Simulation summary

r2SCAN predicts that a substitutional carbon impurity at the nitrogen site (C_N) (site 2 of 2) in Ga₇N₂P₃As₂ (P1) (1 in 4) has a cell parameter a of 3.630 Å, a unit cell dimension b of 6.450 Å, a c of 11.24 Å, an average distance from the dopant site to its 4 nearest neighbors of 2.013 Å and a ΔV/V (per-atom volumes) of 0.078 %.

r2SCAN-L gives a neutral thallium antisite on the yttrium site (Tl_Y) in MgYHgTl (F4̄3m) (32-atom cell, from the pure elements) (remark: doubtful: it includes the strain energy of another functional's geometry) a formation enthalpy of 1.78 eV.

HSE06 predicts that a (100)-cut slab of Fe₇Ni₃ (about 13 Å thick ({110} on the underlying cubic axes), with Co for the outermost Fe) has a magnetic moment per atom of 2.20 μ_B/atom.

mBEEF predicts that Mg₃HgTe₂Se₂ (Cmm2) has a mixing enthalpy with respect to P4̄3m Mg₃HgTe₄ and P4̄3m Mg₃HgSe₄ of 14.39 meV per atom.